Computed values

We ran DFT-r2SCAN on a (01-11)-oriented surface of SiO₂ (P3₁21, trigonal) (stepped α-quartz surface, 16.7 Å slab, in-plane cell a = 7.31 Å, b = 9.83 Å, γ = 110°, one of the slab's two surfaces, O site at 0.85 Å depth below the outermost atom) (remark: the slab may have begun to change phase, so it may depend on the thickness; the clean faces are a reconstruction, which may need heat to form; may depend on the slab's thickness; the indices depend on the axes' setting, which may be turned 180° about c from the usual one) and found that its net Bader charge is -1.62 e and its shortest oxygen-silicon distance is 1.616 angstrom.

When the (100) surface of TaN (Fm-3m) (15.4 Å slab, with a stepped cut in a cell of 3.11 × 6.22 Å, on one of the slab's two faces, for the Ta atom 2.46 Å below the outermost atom) is calculated with DFT-r2SCAN (remark: in r2SCAN the structure is unstable, or nearly so, even before it's strained; may depend on the slab's thickness; r2SCAN probably overstates the clean faces' magnetism; the clean faces are a reconstruction, which may need heat to form; the slab has begun to turn into another phase), the net Bader charge is 1.93 e and the shortest tantalum-nitrogen distance is 2.09 angstrom.

We ran DFT-r2SCAN on a (1 0 0)-oriented surface of Ti₂N (P4₂/mnm, tetragonal) (anti-rutile-type structure, 19.7 Å slab, with a stepped cut in a cell of 3.02 × 9.87 Å, on one of the slab's two faces, for the N atom 1.48 Å below the outermost atom) (remark: r2SCAN probably overstates the clean faces' magnetism) and found that its net Bader charge is -2.07 e, its shortest nitrogen-titanium distance is 2.024 angstrom and its atomic magnetic moment is 0.02 Bohr magnetons.

When a (1 0 0)-oriented surface of IrSi (Pnma, orthorhombic) (MnP-type structure, axes b < a < c, 16.6 Å slab, with a stepped cut in a cell of 6.50 × 7.06 Å at 63°, on one of the slab's two faces, for the Ir atom 1.51 Å below the outermost atom) is calculated with DFT-r2SCAN, the net Bader charge is -1.58 e and the shortest iridium-silicon distance is 2.35 angstrom.

We ran DFT-r2SCAN on a (1 1 1)-oriented surface of CdS (F-43m, cubic) (20.4 Å thick slab, stepped cut, 8.31 × 8.31 Å surface cell, γ = 60°, Cd atom 1.60 Å below the topmost atom on one of the two faces) (remark: may depend on the slab's thickness) and found that its net Bader charge is 0.99 e and its shortest cadmium-sulfur distance is 2.574 angstrom.

We ran DFT-r2SCAN on a (10-10)-oriented surface of Al₃Ni₂ (P-3m1, trigonal) (D513 structure, 17.3 Å slab, cut between atomic planes 1.16 Å apart, with Al outermost on one side and Ni and Al on the other, reconstructed in a cell of 6.30 × 6.30 Å at 101°, on the side cut with Ni and Al outermost, for the Ni atom 1.10 Å below the outermost atom) and found that its net Bader charge is -2.41 e and its shortest nickel-aluminum distance is 2.347 angstrom.